formula  case  method  remark  result
organosilicate glass (SiCOH) with CH3/Si = 1/3 (Si30C10O55H30 model)  one H2O molecule  rev-vdW-DF2 on r2SCAN+rVV10 geometries  not checked against measurements; the glass is a bond-switching model  median over 5 cells of the minimum solution energy (relative to the free gas, negative if bound) -0.45 eV
a-SiCN:H with 21 at.% H (modeled as Si46N32C26H28)  one He atom  r2SCAN on r2SCAN+rVV10 geometries  not checked against measurements; the glass is a bond-switching model  median over 5 cells of the minimum solution energy (relative to the free gas, negative if bound) 0.02 eV
organosilicate glass (SiCOH) with two methyl groups to three Si (modelled as Si27C18O45H54)  one N2 molecule  r2SCAN on r2SCAN+rVV10 geometries  not checked against measurements; the glass is a bond-switching model  median over 5 cells of the minimum solution energy (relative to the free gas, negative if bound) -0.04 eV
amorphous hydrogenated silicon with 10 at.% hydrogen content (simulated as H12Si108)  one CO molecule  PBE0-D3(BJ) on r2SCAN+rVV10 geometries  not checked against measurements; a learned potential made the glass; for the intact gas, which may also react with the glass  median over 5 cells of the minimum solution energy (relative to the free gas, negative if bound) -0.09 eV
P-doped silica glass (PSG, atomic P/Si = 1/8, Si32P4O74 supercell)  one H2 molecule  r2SCAN+rVV10  not checked against measurements; the glass is a bond-switching model  median over 5 cells of the minimum solution energy (relative to the free gas, negative if bound) -0.13 eV; zero-point-corrected solution energy at the lowest-energy site (gas-phase reference, negative when bound, median over 5 cells) -0.07 eV
SiO2 in the amorphous state  one HF molecule  r2SCAN+rVV10  not checked against measurements; a learned potential made the glass  median over 5 cells of the minimum solution energy (relative to the free gas, negative if bound) -0.51 eV; zero-point-corrected solution energy at the lowest-energy site (gas-phase reference, negative when bound, median over 5 cells) -0.43 eV
Nb2O5 in the amorphous state  one Ne atom  rev-vdW-DF2 on r2SCAN+rVV10 geometries  not checked against measurements; a learned potential made the glass  median over 5 cells of the minimum solution energy (relative to the free gas, negative if bound) -0.04 eV
OSG network (SiCOH) of composition Si32C16O48H32 whose bridging units are 25% CH2  one HCl molecule  PBE0-D3(BJ) on r2SCAN+rVV10 geometries  not checked against measurements; the glass is a bond-switching model  median over 5 cells of the minimum solution energy (relative to the free gas, negative if bound) -0.49 eV
amorphous Ga2O3  one He atom  r2SCAN on r2SCAN+rVV10 geometries  not checked against measurements; a learned potential made the glass  median over 5 cells of the minimum solution energy (relative to the free gas, negative if bound) 0.17 eV
a-SiCN:H with 39 at.% H (modeled as Si36N22C28H54)  one Cl2 molecule  rev-vdW-DF2 on r2SCAN+rVV10 geometries  not checked against measurements; the glass is a bond-switching model; for the intact gas, which may also react with the glass; in some cells the gas is partly an ion, which semilocal DFT favours  median over 5 cells of the minimum solution energy (relative to the free gas, negative if bound) -0.43 eV
OH-containing amorphous SiO2 (OH/Si molar ratio 1/6, cell composition Si36O75H6)  one Ne atom  r2SCAN+rVV10  not checked against measurements; the glass is a bond-switching model  median over 5 cells of the minimum solution energy (relative to the free gas, negative if bound) -0.16 eV; zero-point-corrected solution energy at the lowest-energy site (gas-phase reference, negative when bound, median over 5 cells) -0.15 eV
borophosphosilicate glass with three B and two P to 14 Si (modelled as Si28B6P4O75)  one H2 molecule  r2SCAN on r2SCAN+rVV10 geometries  not checked against measurements; the glass is a bond-switching model  median over 5 cells of the minimum solution energy (relative to the free gas, negative if bound) -0.05 eV
Si44N62H26 supercell representing amorphous SiN:H with 20 at% H  one Xe atom  r2SCAN on r2SCAN+rVV10 geometries  not checked against measurements; the glass is a bond-switching model; in some cells counted from a lower form of the glass  median over 5 cells of the minimum solution energy (relative to the free gas, negative if bound) 1.24 eV
amorphous ZrO2  one He atom  r2SCAN+rVV10  not checked against measurements; a learned potential made the glass  median over 5 cells of the minimum solution energy (relative to the free gas, negative if bound) 0.18 eV; zero-point-corrected solution energy at the lowest-energy site (gas-phase reference, negative when bound, median over 5 cells) 0.23 eV
La2O3 in the amorphous state  one H2O molecule  r2SCAN+rVV10  not checked against measurements; a learned potential made the glass; for the intact gas, which may also react with the glass; in some cells a structure isn't fully relaxed, or the energy may include a settling of the glass  median over 4 cells of the minimum solution energy (relative to the free gas, negative if bound) -1.14 eV; zero-point-corrected solution energy at the lowest-energy site (gas-phase reference, negative when bound, median over 4 cells) -1.06 eV
7 at.% F-doped silica glass (SiOF) modeled as Si36F8O68  one He atom  r2SCAN+rVV10  not checked against measurements; the glass is a bond-switching model  median over 5 cells of the minimum solution energy (relative to the free gas, negative if bound) -0.04 eV; zero-point-corrected solution energy at the lowest-energy site (gas-phase reference, negative when bound, median over 5 cells) -0.03 eV
Al2SiO5 in the amorphous state  one Ar atom  r2SCAN+rVV10  not checked against measurements; a learned potential made the glass; in some cells counted from a lower form of the glass  median over 5 cells of the minimum solution energy (relative to the free gas, negative if bound) 0.27 eV; zero-point-corrected solution energy at the lowest-energy site (gas-phase reference, negative when bound, median over 5 cells) 0.29 eV
amorphous sp²-bonded BN  one Kr atom  PBE0-D3(BJ) on r2SCAN+rVV10 geometries  not checked against measurements; the glass is a bond-switching model  median over 5 cells of the minimum solution energy (relative to the free gas, negative if bound) -0.20 eV
H-free amorphous silicon oxycarbide with 9 at.% C (Si42C10O64 model)  one H2O molecule  rev-vdW-DF2 on r2SCAN+rVV10 geometries  not checked against measurements; the glass is a bond-switching model; for the intact gas, which may also react with the glass  median over 5 cells of the minimum solution energy (relative to the free gas, negative if bound) -0.74 eV
amorphous SiBCN network in which 8% of the atoms are hydrogen (simulation cell Si28B24N54C8H10)  one CO molecule  rev-vdW-DF2 on r2SCAN+rVV10 geometries  not checked against measurements; the glass is a bond-switching model; for the intact gas, which may also react with the glass; in some cells counted from a lower form of the glass  median over 5 cells of the minimum solution energy (relative to the free gas, negative if bound) -0.40 eV
Ta2O5 in the amorphous state  one H2O molecule  rev-vdW-DF2 on r2SCAN+rVV10 geometries  not checked against measurements; a learned potential made the glass; for the intact gas, which may also react with the glass  median over 5 cells of the minimum solution energy (relative to the free gas, negative if bound) -0.97 eV